Calculated properties

Task: estimate the DFT-HSE06 result for niobium substituting for tin in tetragonal rutile stannic oxide (remark: further charges may be stable).
Answer: transition level above valence band (+1/0) 2.82 eV and transition level below conduction band (+1/0) 0.03 eV

Task: estimate the r2SCAN with HSE06 band edges result for Al on Si's site in Mg3Al2Si3O12 (Ia-3d) (remark: further charges may be stable).
Answer: unpaired electrons (charge 0) 1 and unpaired electrons (charge -1) 0.00

Q: What does r2SCAN with HSE06 band edges give for a vacancy on the magnesium sublattice in MgZnSeS (P3m1, trigonal) (in the growth that favours it most)?
A: The formation energy with Fermi level at valence band top (charge +3) is 0.80 eV, the formation energy with Fermi level at valence band top (charge +2) is 0.83 eV, the formation energy with Fermi level at valence band top (charge -1) is 2.77 eV and the formation energy with Fermi level at valence band top (charge -2) is 4.69 eV.

Task: estimate the DFT-HSE06 result for carbon substituting for oxygen in orthorhombic ZWP (site 8d at 0.07 0.35 0.87).
Answer: transition level above valence band (+4/+3) 1.67 eV, transition level below conduction band (+4/+3) 3.61 eV, transition level above valence band (+1/0) 2.86 eV, transition level below conduction band (+1/0) 2.42 eV, transition level above valence band (0/-1) 3.30 eV and transition level below conduction band (0/-1) 1.97 eV